DFT results

At the r2SCAN level, the (111) surface of MgCd2ZnAs4 [P21] shows a surface energy of 0.55 J/m². At the r2SCAN level, Li₇AlGe₂P₆(114̄) [P1, #1] (remark: may be polar) shows a surface energy of 0.60 J/m². At the r2SCAN level, Mo3C2 [R-3m] shows a ΔHf of 0.04 eV per atom. As measured, Mo3C2 (phase not stated) has a formation enthalpy of -64 kJ/mol, or -0.133 eV/atom. According to r2SCAN, CaMg2 [Fd-3m] has a line resistivity at 8 nm linewidth and 300 K (square cross-section, r2SCAN) of 27.6 μΩ cm and a weight resistivity due to phonon scattering (T = 300 K) of 16.1 μΩ cm g/cm³. According to r2SCAN, Reuss's bound at 300 K, L12 Fe₃Ga [Pm3̄m, #221] has a Reuss bulk modulus KR at 300 K (r2SCAN) of 155.9 GPa. According to r2SCAN, MnCo₄In₁₁ [P2/m, #10] has a K0 of 82 GPa. At the r2SCAN with spin-orbit coupling level, ordered In₀.₂Al₀.₈As [P2₁, #4] shows a r2SCAN valence-band split-off energy of 0.306 eV, a r2SCAN spin splitting at the valence band maximum of 0.000 meV, a linear spin-splitting coefficient at the valence band maximum (r2SCAN) of 0.01 eV Å, a r2SCAN Rashba fraction of the VBM spin texture of 0.00 % and a r2SCAN spin splitting at the conduction band minimum of 4 meV. According to r2SCAN, TlBaNbO₄ [P2₁2₁2₁, #19] has a K0 of 50 GPa. At the PBEsol level, La₅Ge₃N [P4/ncc, #130] shows a ρ of 6.60 g/cm3, a decomposition energy ΔEd (compound minus competing phases) of 4 meV/atom and a total density of states (TDOS) at EF of 0.42 per eV per atom. According to r2SCAN+rVV10, chalcopyrite cadmium silicon arsenide(110) has an ionization potential (IP) of 5.45 eV. At the HSE06+D3 level, (NF₃)(CF₄) [R3m, #160] shows a calculated band gap of 9.29 eV. At the r2SCAN level, ordered CsTa₀.₄Nb₀.₆O₂F₂ [Pc, #7] shows a net magnetic moment μ of 0.00 μ_B/atom.